Q: What does a photodiode's simulation (drift-diffusion, with HSE06's gap and carriers and r²SCAN+rVV10's spectrum) give for K2Te (space group Fm-3m) (wavelength: 850, thickness: 1500, diameter: 20, bias: 2, gap: HSE06, bands: hse06) (remark: for evenly absorbed light, since the calculation absorbs none)?
A: The photodiode bandwidth is 0.04 GHz and the saturation current density is 3.9 A/cm².

Q: What does a photodiode's simulation (drift-diffusion, with HSE06's gap and AMSET on r²SCAN's bands) give for theta-Al$_2$O$_3$ (remark: for evenly absorbed light, since the calculation absorbs none)?
A: The photodiode bandwidth is 1.92 GHz and the saturation current density is 413.8 A/cm².

Q: What does a photodiode's simulation (drift-diffusion, with HSE06's gap and AMSET on r²SCAN's bands) give for Ba2PbO3 (space group P-1) (remark: for evenly absorbed light, since the calculation absorbs none)?
A: The photodiode bandwidth is 0.25 GHz and the saturation current density is 70.6 A/cm².

Q: What does a photodiode's simulation (drift-diffusion, with HSE06's gap and carriers and r²SCAN's spectrum) give for MgHfN2 (space group I41/amd) (remark: for evenly absorbed light, since the calculation absorbs none)?
A: The photodiode bandwidth is 59.73 GHz and the saturation current density is 55697.6 A/cm².